First-principles data

Formula, Symmetry, System, Method, Ionization potential [eV]
Zr₃S₅Te, -, two-dimensional (2D) nanosheet, GGA-PBEsol, 5.84
Na₂ZrCl₆ (sodium zirconium chloride), "R3̄, rhombohedral", "two-dimensional (2D) nanosheet, N = 2 layers", rVV10, 8.19